- Ir4Au5 (space group I4/mmm, no. 139): r2SCAN meta-GGA ρ_calc 19.79 g/cm^3, average nearest-neighbor distance ⟨d_NN⟩ 2.702 angstrom, lattice parameter a 10.35 angstrom, c 2.747 angstrom, mean bond length between the Au site and its 10 nearest neighbours 2.815 angstrom
- Pd2Si3 (space group P63/mmc): MS0 atomic volume 15.5 Å^3/atom
- Y3Pd2Al7 (space group R-3m, no. 166): PET-MAD-S 1.6 (machine-learned potential) (remark: without LO-TO splitting) highest-frequency Γ mode without LO–TO splitting 393 cm-1
- Pb3Mg3S2Se4 (space group Cm, no. 8): GGA-PBEsol E_form -0.79 eV per atom
- YTa3O9 (space group Pnma, no. 62): r2SCAN meta-GGA atomic volume 11.6 Å^3/atom
- Ag2ZnGa2S5 (space group Cm, no. 8), ε_biax = -1.5% in the (001) plane: WC calculated E_g (direct) 0.617 eV
- Ag2TlNbO4 (space group I-42m, no. 121): evGW@r2SCAN calculated E_g (direct) 3.930 eV
- PdCu2Si (space group I4/mmm, no. 139): PET-OMat-S (machine-learned potential) elastic constant C11 155.7 GPa, elastic constant C12 187.9 GPa, elastic constant C13 117.5 GPa, elastic constant C33 193.1 GPa, elastic constant C44 53.26 GPa
- TaCo4Ge6 (space group I-42m, no. 121), lattice parameters set to HfCo4Ge6 values: r2SCAN meta-GGA average nearest-neighbor distance ⟨d_NN⟩ 2.334 angstrom, mean bond length between the Ta site and its 16 nearest neighbours 3.027 angstrom
- BaRhBiO6 (space group P312, no. 149): HSE06 hybrid DFT maximum site-projected spin moment 1.142 μB
- C10H9IN2O (space group P-1): CAM-B3LYP calculated E_g (direct) 6.786 eV
- D022 titanium trialuminide: GGA-PBEsol DOS near E_F (about ±0.2 eV) 0.438 states/eV per atom, mean Fermi speed 4.659 10⁵ m/s, Hill-averaged shear modulus G_H 91.90 GPa, isotropic Young's modulus in the Voigt–Reuss–Hill (VRH) scheme 216.3 GPa, elastic constant C11 201.5 GPa, elastic constant C12 90.03 GPa [measured: shear modulus 93 GPa (tI8, polycrystal, average of single-crystal constants), Young's modulus 215 GPa, C11 217.7 GPa (tetragonal, single crystal), C12 57.7 GPa (tetragonal, single crystal)]
- In3Ga5Se5S3 (space group P3m1, no. 156), ε_biax = -0.75% in the (0001) plane: rev-vdW-DF2 atomic volume 25.2 Å^3/atom
- PtBiS (space group P213, no. 198): PET-MAD-S 1.6 (machine-learned potential) Hill-averaged shear modulus G_H 33.02 GPa, isotropic Young's modulus in the Voigt–Reuss–Hill (VRH) scheme 88.75 GPa, elastic constant C11 141.8 GPa, elastic constant C12 71.45 GPa, elastic constant C44 31.64 GPa, Hill-averaged Poisson ratio 0.344
- MoVS2Se2 (space group P-6m2, no. 187): optB88-vdW DOS near E_F (about ±0.2 eV) 0.388 states/eV per atom, spin polarization near the Fermi level -46.92 %, maximum site-projected spin moment 0.698 μB
- Au5Li (space group P-62m, no. 189): TM calculated band gap 0.00 eV
- OsAsSe (space group P21/c, no. 14): HSE06 hybrid DFT electron band mass 1.31 mₑ
- TaBe2 (space group Fd-3m, no. 227): GGA-PBEsol E_form -0.19 eV per atom
- Rh10SnGe5 (space group Pm, no. 6): GGA-PBEsol atomic volume 14.2 Å^3/atom
- lithium vanadium disulfide (LiVS2) (space group C2/m, no. 12): HSE06 hybrid DFT maximum site-projected spin moment 1.757 μB
- Cd2Mn2SeTe3 (space group P3m1, no. 156): PBEsol+DMFT maximum PM-phase persistent d-shell moment 4.852 μB, largest instantaneous d-shell moment m_inst 4.867 μB
- Ca4Ni4Pb (space group C2/m, no. 12): HISS DOS near E_F (about ±0.2 eV) 0.372 states/eV per atom
- Mo3ReSe4Te4 (space group Pm, no. 6): rev-vdW-DF2 atomic volume 22.7 Å^3/atom
- TlNiF3 (space group Pm-3m, no. 221), lattice parameters set to TlPdF3 values: sX-LDA maximum site-projected spin moment 1.893 μB